Simulation summary

r2SCAN+rVV10 predicts that the reaction Si-H + HCl → Si-Cl + H2 of one molecule with one Si-H bond in hydrogenated amorphous silicon, with 10% H (modelled as H12Si108) (at one 1.5 Å bond picked as typical, with the attacked Si bonded to H at 1.50, Si at 2.38, Si at 2.39 and Si at 2.41 Å, and the leaving H to 1 Si, with the molecule beside it, before it reacts) (remark: a learned potential made the glass) has a Si–H distance (attacked atom to leaving atom) of 1.53 Å, a Si(attacked)–Cl(molecule) distance of 3.27 Å, an interatomic distance between the reacting molecule's Cl and the migrating H of 1.33 Å and a r(H···H) between the transferring and leaving atoms of 1.37 Å.